Calculated properties

Task: estimate the HSE06 hybrid DFT result for the (100) surface of InAl2As2Sb in I-4m2 (6.3 Å film).
Answer: computed smallest direct gap 1.052 eV

Q: What does r²SCAN+D4 give for Ga4BAs5 in R3m?
A: The computed widest gap near the Fermi level is 0.219 eV and the computed gap between filled and empty levels is 0.219 eV.

Task: estimate the DFT (PBEsol) result for the V_Pt⁰ defect in Nb2PtSi2 in C2/m (30-atom host supercell) (remark: doubtful: the average over energy may be far from the value at the Fermi level itself, and can even change the other way).
Answer: density of states within about 0.4 eV of the Fermi level 0.430 states/eV per atom

Task: estimate the r2SCAN meta-GGA result for the Si_Ge⁰ defect (site 8 of 9) in Ge9Si5 in Cm (42-atom host supercell).
Answer: mean outward shift of the defect site's first shell of neighbours -0.039 Å and largest shift of a host atom 0.040 Å

Task: estimate the r²SCAN+D3(BJ)-ATM result for YZnPS in R-3m.
Answer: hole mass (harmonic mean over directions) 0.330 m_e

Task: estimate the r2SCAN meta-GGA result for the Ag_In defect in PdAu5In2 in Pbam (1 out of 8).
Answer: lattice constant a 5.879 Å, lattice constant b 11.65 Å, lattice constant c 4.165 Å, mean distance from the doped site to its 12 nearest neighbours 2.922 Å and change in volume per atom -0.633 %

Q: What does AM05 give for KBaSb in P63/mmc?
A: The bulk modulus is 25 GPa.

Q: What does r²SCAN+rVV10 give for the (110) surface of Cs2Ni3S4 in Fmmm (10.1 Å film)?
A: The net magnetic moment is 0.11 μB/atom.

Q: What does r²SCAN+D3(BJ)-ATM give for the O_N defect in Ti4MoC4N in R-3m (1 out of 4)?
A: The substitution energy is -1.75 eV.

Q: What does r2SCAN meta-GGA give for the Nb_W defect in double perovskite Ca2MnWO6 (1 out of 4) (remark: not the ground state)?
A: The lattice constant a is 5.438 Å, the lattice constant b is 5.647 Å, the lattice constant c is 9.425 Å, the mean distance from the doped site to its 6 nearest neighbours is 1.995 Å and the change in volume per atom is -0.787 %.

Q: What does SOGGA give for Be7FeCu8 in Cmmm (middle pair)?
A: The density of states within about 0.4 eV of the Fermi level is 0.391 states/eV per atom, the spin polarisation near the Fermi level is -34.40 %, the net spin moment of the cell is 4.103 μB and the largest spin moment on one atom is 2.175 μB.

Q: What does r2SCAN meta-GGA give for a neutral C interstitial in Re4Al11 in P-1 (30-atom cell)?
A: The density of states within about 0.4 eV of the Fermi level is 0.263 states/eV per atom.

Task: estimate the DFT (PBEsol) result for the Co_Rh defect (12-fold site) in YRh3P in I4mm (1 out of 15).
Answer: density of states within about 0.4 eV of the Fermi level 0.671 states/eV per atom

Q: What does DFT-LDA give for Y2FeAl4Ga2 in I4/mmm (remark: doubtful: it includes the strain energy of another functional's geometry)?
A: The energy of mixing from Y2FeGa6 and Y2FeAl6 in the Fm-3m structure is 4.648 meV/atom.

Task: estimate the r2SCAN meta-GGA result for a (001) surface slab of ThC (roughly 8 Å in thickness, outermost Th sites occupied by Zr).
Answer: work function 4.23 eV

Q: What does r2SCAN meta-GGA give for the La_Al⁰ defect in LaZnAl2Si in I4mm (25-atom host supercell)?
A: The mean outward shift of the defect site's first shell of neighbours is 0.226 Å and the largest shift of a host atom is 0.297 Å.

Task: estimate the optB88-vdW result for a free-standing 2D crystal of WSTe in Pm (1-layer).
Answer: hole mass (harmonic mean over directions) 0.443 m_e

Q: What does GAM give for a (110)-oriented surface of K2NaCrH6 in Fm-3m (8.5 Å slab)?
A: The net magnetic moment is 0.30 μB/atom.

Task: estimate the PET-OMAD-S (machine-learned potential) result for the H_i⁰ defect in Cd6HgTe7 in P1 (28-atom supercell, referenced to the pure elements).
Answer: formation energy 0.99 eV

Q: What does HSE06 hybrid DFT give for the Be_Ga defect (site 7 of 7) in Ga7P2As3Sb2 in P1 (1 out of 14)?
A: The computed widest gap near the Fermi level is 0.713 eV and the computed gap between filled and empty levels is 0.000 eV.

Q: What does DFT (PBEsol) give for the (11-20) surface of LiBaInCl6 in P312 (9.9 Å film)?
A: The ionization energy is 7.26 eV.

Task: estimate the rev-vdW-DF2 result for the (100) surface of CaZn2AlSi in I-4m2 (4.0 Å film) (remark: doubtful: it includes the strain energy of another functional's geometry).
Answer: surface energy 1.01 J/m2

Q: What does HISS+SOC give for orthorhombic-I HfO2?
A: The computed band gap is 6.84 eV.
Experimentally, HfO2 (phase not stated) has a band gap of 5.8 eV.

Task: estimate the r2SCAN meta-GGA result for Pt4Ag2Se7S in P1 (middle pair).
Answer: density of states within about 0.4 eV of the Fermi level 0.466 states/eV per atom and interaction energy of the pair (negative for attraction) 0.003 eV